Calculated properties

- K2As3 (space group Fmmm), neutral K vacancy (8-fold site), 30-atom cell, K-rich: PBEsol formation energy 1.80 eV
- FeSc2SiSn (space group C2/m), neutral tin-on-iron antisite, 30-site supercell, all Δμ = 0 relative to the elemental phases: HSE06 (remark: doubtful: it includes the strain energy of another functional's geometry) formation energy 1.21 eV